hexagonal AlN (P63mc) with C substituting for 2.78% of the Al atoms (1.3×10²¹ cm⁻³) (periodic array of neutral dopants, at the undoped r2SCAN lattice, site symmetry m) was studied in r2SCAN meta-GGA (remark: not checked against measurements), where its mean C nearest-neighbour bond length equals 1.804 Å, its d_min(C–NN) equals 1.489 Å, its longest first-neighbour distance around the carbon atom equals 2.724 Å, its C offset from the regular lattice position equals 0.59 Å, its supercell magnetic moment per dopant atom equals 1 Bohr magnetons and its average distance from the original host atom to its nearest neighbors before substitution equals 1.891 Å.
Within r2SCAN meta-GGA, the F-43m phase of AlSb with C-for-Sb substitution at 6.25% of the Sb positions (doping level 1.1×10²¹ cm⁻³) (neutral impurity under periodic boundary conditions, site-symmetry group -43m, cell constrained to the undoped r2SCAN+rVV10 lattice) (remark: not checked against measurements) is found to have a mean C nearest-neighbour bond length of 2.048 Å, a C offset from the regular lattice position of 0.00 Å and an average distance from the original host atom to its nearest neighbors before substitution of 2.667 Å.